{"formula": "VFe2P", "sg": "I4/mmm", "xc": "r²SCAN", "computed Eg [eV]": 0.0}
{"formula": "manganese(II) sulfide", "sg": "P4/nmm", "observed": "MnS (Fm-3m): density = 4 g/cm³ (green form), cohesive energy = 4.03 eV per atom", "xc": "r2SCAN+rVV10", "crystal density [g cm⁻³]": 3.69, "cohesive energy Ec [eV per atom]": 4.29}